Simulation summary

Formula; Case; Method; Remark; Result
ZrCp(NMe2)3 adsorbed on Si(100)-(2×1), with one H on each dimer atom; molecular adsorption, coverage 0.85 nm⁻²; RPBE-D3//r²SCAN+rVV10; not checked against measurements; adsorption energy (negative if bound) -0.62 eV
O* on Ru(0001) with 1 ML H* in fcc hollows; coverage of 0.99 × 10¹⁴ cm⁻²; r²SCAN+rVV10; "not checked against measurements; at best metastable, as a reacted form is lower in r2SCAN+rVV10; a bond of the surface opens"; "adsorption energy (negative if bound) -3.86 eV; adsorption energy (against half a free O2 molecule) -1.03 eV"
AsH3 on an amorphous HfO2 film surface with [OH] = 6.7 nm⁻²; molecular adsorption, coverage 0.84 nm⁻²; ωB97M-V//r²SCAN+rVV10; "not checked against measurements; one small patch, and a learned potential made the glass"; adsorption energy (negative if bound) -0.59 eV
NO adsorbed on the Mo (111) facet; -; rev-vdW-DF2; this method missed its lab check; "adsorption energy (negative if bound) -3.55 eV; formation energy (against NH3(g), H2O(g) and H2(g)) 0.67 eV"
SiH2(NHtBu)2 adsorbed on α-cristobalite SiO2(101) with 4.9 single silanols per nm²; molecular adsorption, coverage 0.61 nm⁻²; HSE06-D3//r²SCAN+rVV10; the same calculation in r2SCAN+rVV10 missed its lab check; adsorption energy (negative if bound) -1.20 eV
adsorption system of SF6 on hydroxylated ZrO2(-111) (monoclinic phase), 4.5 bridging OH nm^-2; molecular adsorption, coverage 0.75 nm⁻²; RPBE-D3//r²SCAN+rVV10; not checked against measurements; adsorption energy (negative if bound) -0.24 eV
SF6 adsorbed on bare TiN(111), ending in Ti; coverage 1.08 per nm², intact; r²SCAN+rVV10; "this method missed its lab check; the slab's magnetism is unchecked; the slab's magnetism is probably much exaggerated; at best metastable, as a reacted form is lower in r2SCAN+rVV10"; adsorption energy (negative if bound) -0.22 eV
H2O on hydroxylated h-La2O3(0001) (10.0 OH/nm²); molecular adsorption, coverage 0.83 nm⁻²; RPBE-D3//r²SCAN+rVV10; "not checked against measurements; one of several forms of this termination; the surface is metastable, as it has a lower form"; adsorption energy (negative if bound) -0.74 eV
SiH2F2 on Si-terminated tetragonal MoSi2(112); -; r²SCAN+rVV10//rev-vdW-DF2; the same calculation in rev-vdW-DF2 missed its lab check; "adsorption energy (negative if bound) -0.27 eV; formation energy (against HF(g), SiH4(g) and H2(g)) -2.87 eV"
AlBr2Cl adsorbed on Al/Sc-terminated Al3Sc(111); -; RPBE//rev-vdW-DF2; the same calculation in rev-vdW-DF2 missed its lab check; "adsorption energy (negative if bound) -1.04 eV; formation energy (against Al(s), HBr(g), HCl(g) and H2(g)) -3.94 eV"
SiF4 adsorbed on amorphous Si3N4 with 4.3 NH2 and 4.3 NH per nm²; molecular adsorption, coverage 0.86 nm⁻²; HSE06-D3//r²SCAN+rVV10; "not checked against measurements; one small patch, and a learned potential made the glass; the surface is metastable, as it has a lower form; at best metastable, as a reacted form is lower in r2SCAN+rVV10"; adsorption energy (negative if bound) -0.97 eV
SiCl4/α-Al2O3(1-102) adsorption system, bare surface; molecular adsorption, coverage 0.82 nm⁻²; ωB97M-V//r²SCAN+rVV10; "not checked against measurements; a bond of the surface opens"; adsorption energy (negative if bound) -2.08 eV